DFT results

formula	symmetry	case	theory	remark	result
W3MoO12 (tungsten molybdenum oxide)	I4mm	at 6 GPa	GLLB-SC	-	calculated band gap 1.9 eV
WMoSe4 (tungsten molybdenum selenide)	-	two-dimensional crystal	r2SCAN	-	EA 3.9 eV
GeHgSTe	P4/mmm	-	PET-MAD-S 1.6 (machine-learned potential)	without LO-TO splitting	ω_max(Γ) 159 cm^-1
Mg3CuCl8 (magnesium copper chloride)	-	two-dimensional crystal	PBE	-	magnetization M 0.1 μB/atom
magnesium sulphide	P3m1	-1% biaxial strain in the (0001) plane	PBEsol+D3(BJ)	-	calculated band gap 3.5 eV
Ag2Ta8O21 (silver tantalum oxide)	C2/m	-	SevenNet-l3i5 (machine-learned potential)	-	mean atomic volume 12 Å3/atom
Ba3ZrTi2O9 (barium zirconium titanium oxide)	Amm2	-	MACE-MPA-0+D3(BJ) (machine-learned potential)	-	mean atomic volume 14 Å3/atom
WNbS4 (tungsten niobium sulfide)	P-6m2	+1% biaxial strain in the (0001) plane, other dimensions held	PBE+D3(BJ)	-	avg. NN distance r_NN 2.442 Å; minimum distance from Nb to its nearest neighbors 2.456 Å; longest Nb bond length in the first coordination shell 2.456 Å